DFT results

| compound | symmetry | method | remark | result |
|---|---|---|---|---|
| cubic Mg$_{4}$Au$_{4}$GaSn$_{3}$ | P-43m, No. 215 | DFT-PBEsol | without LO-TO splitting | highest optical phonon frequency at Γ 238 1/cm |
| trigonal CsGeSbI$_{6}$ | P312, No. 149 | DFT-r2SCAN | without LO-TO splitting | highest optical phonon frequency at Γ 161 1/cm |
| monoclinic SrLa$_{2}$O$_{4}$ | C2/m, No. 12 | HSE06+D3(BJ) | - | theoretical lowest direct bandgap 3.927 eV |
| rhombohedral Pb$_{5}$ZnS$_{3}$Se$_{3}$ | R3, No. 146 | DD-RSH-CAM | - | theoretical energy band gap 1.39 eV |
| orthorhombic RbTlGeCl$_{5}$Br | Imm2, No. 44 | MVS | - | average electron effective mass 0.61 m0 |
| cubic BaCaScNbO$_{6}$ | F-43m, No. 216 | DFT (LDA) | doubtful: it includes the strain energy of another functional's geometry | formation energy from the elements -3.41 eV atom⁻¹ |
| WC-type molybdenum monophosphide | - | MS0 | - | DOS within ~0.2 eV of E$_{F}$ 0.367 states/eV per atom; Fermi-surface average of v$_{F}$ 6.497 10⁵ m/s; direction-averaged Drude plasma frequency 5.534 eV; intraband plasma frequency ω$_{p}$ (E ∥ ab) 5.214 eV; ħω_p,c 6.125 eV; directionally averaged resistivity–mean free path product 11.46 10⁻¹⁶ Ω m² |
| orthorhombic NiCo$_{3}$ | Pmmm, No. 47 | DFT-PBEsol | without LO-TO splitting | highest optical phonon frequency at Γ 273 1/cm |